We ran the study of a magnetic slab (r2SCAN) on intermetallic Mn$_2$FeCo (#216) and found that its increase in the most magnetic element's local moment at the surface is 0.37 μB. When the cobalt manganese germanide Co$_2$MnGe (#225) is calculated with the study of a magnetic slab (r2SCAN), the increase in the most magnetic element's local moment at the surface is 0.45 μB.